DFT results

Q: What does EAM (force field) give for CoPtNi in Imm2?
A: The volume per atom is 12 Å³/atom.

Q: What does r2SCAN give for LiCdH2 in P4/mmm (at 10 GPa)?
A: The volume per atom is 10 Å³/atom.